{"compound": "gaseous RhCp(CNMe)", "system": "name: (cyclopentadienyl)(methyl isocyanide)rhodium", "method": "binary-encounter-Bethe (BEB) theory on G0W0 levels//ωB97X-D3(BJ)", "remark": "not checked against measurements; a ground state's spin is unsure", "peak total electron-impact ionization cross section [Å²]": 28.1, "electron energy at the peak of the ionization cross section [eV]": 71}
{"compound": "diamond cubic silicon", "system": "vacancy–Bi complex (VSi–BiSi), charge 0, spin 1/2, about Cs symmetry, nucleus: Si with 3 Si at 2.34 to 2.35 Å and 1 Bi at 2.71 Å, 4.52 Å from the atom with the most spin, mean of 2 alike", "method": "HSE06", "remark": "the ground state is unsure; may be spin-contaminated; the isotropic part lacks core polarization", "isotropic ²⁹Si hyperfine coupling a [MHz]": -45.0, "axial ²⁹Si hyperfine coupling b (A∥ = a + 2b) [MHz]": -11.1}
{"compound": "Br-covered Ru(101̄0) at a coverage of 8.7 Br atoms/nm², starting from the clean surface", "system": "reaction HBr(g) → Br(surface) + 1/2 H2(g), periodic surface cell, 0.92 nm² in area", "method": "rev-vdW-DF2//r²SCAN+rVV10", "remark": "r2SCAN+rVV10 missed its lab check; r2SCAN+rVV10's magnetism here may be an artefact", "mean reaction energy (from zero up to this coverage) [eV]": -1.72}
{"compound": "rutile GeO2 (P42/mnm) with W on 4.17% of the Ge sites (1.5×10²¹ cm⁻³)", "system": "periodic array of neutral dopants, at the undoped r2SCAN lattice, site symmetry mmm, no spin-orbit coupling", "method": "HSE06 on r²SCAN geometries", "remark": "not checked against measurements; another form is close in energy, and other methods may prefer it; one dopant per cell can't show mixed charge states", "number of free carriers per dopant in the host's bands": 0.00}
{"compound": "gaseous GeH3Br", "system": "name: bromogermane", "method": "G0W0@ωB97X-D3(BJ)//ωB97X-D3(BJ)", "binding energy of occupied level 1 (counted from the highest, with levels of like energy grouped) [eV]": 10.7, "binding energy of occupied level 2 (counted from the highest, with levels of like energy grouped) [eV]": 12.5, "binding energy of occupied level 3 (counted from the highest, with levels of like energy grouped) [eV]": 13.3, "binding energy of occupied level 4 (counted from the highest, with levels of like energy grouped) [eV]": 19.0}
{"compound": "Si-terminated C49-TiSi₂(021) with Ru in place of one Si atom 5.1 Å below the surface", "system": "a < c < b setting", "method": "rev-vdW-DF2", "remark": "this method missed its lab check on pure metals; the real surface would probably be partly covered by its own adatoms", "substitution energy (Ru taken from solid Ru, Si returned to solid Si) [eV]": 0.83}
{"compound": "gas-phase protolysis Cu(dmap)2 + HI → Cu(dmap)I + Hdmap", "system": "Hdmap: 1-dimethylamino-2-propanol, dmap: 1-dimethylamino-2-propoxide", "method": "ωB97X-D3(BJ)", "reaction entropy at 298 K and 1 bar [J/(mol K)]": 67.6, "zero-point contribution to the reaction enthalpy [kJ/mol]": 13.6}
{"compound": "the first transition state in the aqueous cleavage of the Si-Si bond of SiH(SiH3)(OH)-SiH3 (a cluster model of silicon) by HF with H3O⁺", "system": "3 further explicit waters, etchant at 1 mol/L, its parts already together, associative path; at this point: Si-F forms and H transfer", "method": "ωB97M-V/SMD//B3LYP-D4", "Si-Si Wiberg bond order (bond to the leaving group)": 0.87, "intrinsic atomic orbital charge on the central Si [e]": 0.81, "intrinsic atomic orbital charge on the leaving Si [e]": 0.23, "Si-F Wiberg bond order (forming bond)": 0.24}
{"compound": "2H-WSe₂ (P63/mmc) substitutionally doped with oxygen to 3.2×10²⁰ cm⁻³ (1% of the selenium sites)", "system": "non-SOC calculation, bulk layered phase, ordered array of charge-neutral dopants, undoped lattice constants from r2SCAN+rVV10", "method": "TASK on r²SCAN+rVV10 geometries", "remark": "not checked against measurements", "energy of the conduction valley at 0.25 of the way from K to H relative to the band edge (undoped host) [eV]": 0.186, "change on doping in the energy of the conduction valley at 0.25 of the way from K to H relative to the band edge [eV]": -0.023, "depth of the valence valley at K below the valence band edge (undoped host) [eV]": 0.222, "change on doping in the depth of the valence valley at K below the valence band edge [eV]": 0.034}
{"compound": "cobalt aluminide", "space_group": "Pm3̄m", "system": "randomly distributed Al vacancies, 2.8 per 100 lattice sites, i.e. 6% of the Al sublattice, ferromagnetic initialization", "method": "r²SCAN on PBEsol geometries", "remark": "this functional tends to overestimate metals' moments", "mean size of an atom's magnetic moment [μB]": 0.01, "largest size of an atom's magnetic moment [μB]": 1.39}
{"compound": "surface decomposition of AlClI₃* to AlClI₂* + I* on the Al termination of NiAl(100)", "method": "harmonic transition-state theory on optB88-vdW//rev-vdW-DF2", "remark": "the same calculation in rev-vdW-DF2 missed its lab check on barriers; an adsorbate has partly split", "log10 of the forward rate constant in s⁻¹ (200 °C)": 11.9, "log10 of the forward rate constant in s⁻¹ (300 °C)": 11.9, "log10 of the forward rate constant in s⁻¹ (400 °C)": 12.0}
{"compound": "HCOOH(a) → HCO(a) + OH(a) on Mo(110) precovered with 2.7 × 10¹⁴ N(CH₃)₂/cm²", "system": "slab area 1.12 × 10⁻¹⁴ cm² per cell", "method": "harmonic transition-state theory on RPBE//rev-vdW-DF2", "remark": "any barrier to entering the layer is left out", "log10 of the reaction probability per collision from the gas (300 °C, if the layer doesn't block it)": -2.1}